Computed values

ordered SnTe₀.₅S₀.₅ (Pmc2₁) by r2SCAN+rVV10 -> shortest Sn–S bond length 2.59 angstrom, shortest Sn–Te bond length 2.94 angstrom
ordered SrTe₀.₈S₀.₂ (I4/mmm) by r2SCAN+rVV10 -> shortest Sr–S bond length 3.04 angstrom, shortest Sr–Te bond length 3.22 angstrom
Pd2Pt5P2 (P-1) by DFT-r2SCAN -> shortest Pt–P bond length 2.33 angstrom, shortest Pd–P bond length 2.39 angstrom
calcium nickel antimonide Ca₆NiSb₂ (P6̄2m) by r2SCAN+rVV10 -> shortest Ca–Ni bond length 3.01 angstrom, shortest Ca–Sb bond length 3.18 angstrom
Ta4CoAs (P4/mcc) by DFT-r2SCAN -> distance between nearest arsenic atoms 2.52 angstrom, distance between nearest cobalt atoms 2.52 angstrom, shortest Ta–Co bond length 2.56 angstrom
Ti₂Fe₂Rh₂InGa (P4̄m2) by DFT-r2SCAN -> shortest Rh–Ga bond length 2.60 angstrom, shortest Ti–Rh bond length 2.60 angstrom, shortest Ti–Fe bond length 2.62 angstrom, shortest Fe–In bond length 2.70 angstrom
tin vanadium sulfide SnV₄S₈ (F4̄3m) by DFT-r2SCAN -> shortest V–S bond length 2.32 angstrom, shortest Sn–S bond length 2.42 angstrom
Ni2SiAs (Pbca) by DFT-r2SCAN -> shortest Ni–Si bond length 2.28 angstrom, shortest Ni–As bond length 2.32 angstrom